PBEsol gives Wᵢ in AlN (uncharged) (remark: from a small supercell, whose images affect the defect strongly) a d(W–N) for the 3 closest N atoms of 2.18 Å, a W–N bond-stretching stiffness for each of the 3 N atoms closest to W of 13.4 eV/Å², a d(W–Al) for the 3 closest Al atoms of 2.29 Å, a W–Al bond-stretching stiffness for each of the 3 Al atoms closest to W of 15.6 eV/Å², a 4th to 6th shortest W–N interatomic distance of 2.31 Å and a k_stretch(W–N) for the 4th–6th nearest N of 5.6 eV/Å².
RPBE on r²SCAN geometries predicts that the GSF configuration at 50% of the 1/6[112̄] slip vector on (111) in a chemically disordered fcc Cu₀.₇₅Pt₀.₂₅ alloy (unsegregated) (remark: not checked against measurements) has a generalised stacking fault energy of 165 mJ/m².